In4SeS3 in Pm by r2SCAN+rVV10 (remark: doubtful: it includes the strain energy of another functional's geometry) → energy of mixing from InS and InSe in the R-3m structure 3.330 meV/atom